Calculated properties

With GGA-PBEsol, we obtain for P substituting for Co at the Σ9 (221)[1-10] symmetric tilt grain boundary in fluorite CoSi2 (one impurity atom per 1.27 nm²) (remark: not checked against measurements) a segregation energy from a substitutional site in bulk CoSi2 (negative if bound) (most stable site) of -0.02 eV.